Simulation summary

1. Sr2La5O3N4 (I4/mmm): r²SCAN+rVV10 volume 17.9 Å³/atom
2. NiB (Pnma), (210) surface, slab: large: r2SCAN meta-GGA adsorption energy of N by r2SCAN -0.68 eV, adsorption energy of O by r2SCAN -0.60 eV, adsorption energy of N less that of O by r2SCAN -0.08 eV
3. rhombohedral AlAsO$_{4}$ (aluminum arsenate) (R$\bar{3}$, No. 148): r²SCAN+rVV10 bulk modulus 85 GPa [observed: AlAsO4 (trigonal, P3121): bulk modulus = 36 GPa]
4. monoclinic Co1 Ni3 Si4(001) surface (P2$_{1}$/m, No. 11), ISPIN = 1: r2SCAN meta-GGA work function 4.59 eV